Simulation summary

With r²SCAN+rVV10, we obtain for the band of the umbrella of CH3 bonded to C (mixed with the wag of CH2 bonded to C and N; 3 modes per cell) at the reacting site after the step N-H* + Hf(NEtMe)4 → N-Hf(NEtMe)3* + HNEtMe on (2×1)-reconstructed Si(100) surface with each dimer capped by one NH₂ and one H and all NH₂ on the same side of the row (cell covering 1.2 square nanometres) (remark: the product may have lower forms) a mean harmonic wavenumber weighted by IR intensity of 1376 cm-1.

Calculations on the reaction CH3CH2I* → C2H5* + I* on Mo(110) precovered with 3.6 PF3 per nm² (1.12 nm² cell) with rev-vdW-DF2 (remark: not checked against measurements) yield a reaction energy with each species adsorbed separately of -2.03 eV.

With r²SCAN ΔSCF on r²SCAN+rVV10 geometries, we obtain for a surface Zn atom (bonded to 2 F and O, and to Cl of the adsorbate; 1.2 Å below the adsorbate-free surface's top heavy atom) beside reacted ZrCl4 (split into Cl3F2Zr (with F2 from the slab, on O and Zn) and Cl (on Zn)) on fluorinated wurtzite ZnO(10-10), with 11.9 F per nm² (coverage 0.75 per nm²) (remark: its lab check passed, but had no case like this; the surface is metastable, as it has a lower form; other products may be lower) a Zn 2p3/2 relative binding energy (substrate line set to zero) of 0.80 eV, a Zn 2p3/2 CLS in the initial-state approximation, relative to the substrate peak of 0.10 eV and a Zn 2p3/2 final-state shift vs. the substrate line of 0.70 eV.

Calculations on a free-standing (100) nanofilm (thickness 0.69 nm) of niobium arsenide (I4₁md) (4 atomic planes, ordered array of 2.4 O adatoms per nm² on the upper surface) with r²SCAN (remark: a slightly lower magnetic state may exist) yield a DOS at EF per conductor atom of 0.644 states/(eV atom).